| crystal | symmetry | case | functional | result |
|---|---|---|---|---|
| ordered Ga₀.₂₅Al₀.₂₅In₀.₅As | P2/m, no. 10 | - | PET-MAD-S 1.6 (machine-learned potential) | volume 21.5 Å³ per atom |
| MgHfPd₂ | Fm3̄m, no. 225 | biaxially strained by +2% in the (111) plane | DFT-HSE06 | min. optical phonon freq. at Γ (imag. as negative) 82.27 cm^-1 |